Computed values

GGA-PBE run on CsBiF6 (#148), (11-20) surface, 8.2 Å film finished: surface energy γ = 0.06 J/m^2